We ran rev-vdW-DF2 on the band of the torsion of OH bonded to Si (one mode per cell) at the reacting site before the step Hf-O-H* + ZnEt2 → Hf-O-ZnEt* + C2H6 (earlier: HfCl4 binds at O-H and loses Cl as HCl, then H2O replaces the grafted group's Cl with OH, releasing HCl (three times)) on OH-terminated α-cristobalite SiO₂(101) with 4.9 single Si-OH groups per nm² (computational cell 1.6 nm² in area) (remark: not checked against measurements) and found that its IR intensity per cell with the field normal to the surface is 24 km/mol.

When a Si3≡Si• dangling bond near the HfO₂/Si(001) interface (0.6 Å into the Si from interface 1, the upper (001) face of Si against HfO2, total charge 0, reaction: Si-H + NH3 → Si-NH2 + H2) is calculated with r2SCAN + transition-state theory with a kT/h prefactor (remark: one path at one site in one model; the bonds that change differ from those named; not checked against measurements), the order of magnitude, log10(k/s⁻¹), of the forward rate with zero-point vibrational energy correction at 125 °C is 9.5, the order of magnitude, log10(k/s⁻¹), of the forward rate with zero-point vibrational energy correction at 400 °C is 11.1, the base-10 logarithm of the reverse rate constant (s⁻¹) including zero-point energy at 125 °C is 5.2 and the base-10 logarithm of the reverse rate constant (s⁻¹) including zero-point energy at 400 °C is 8.6.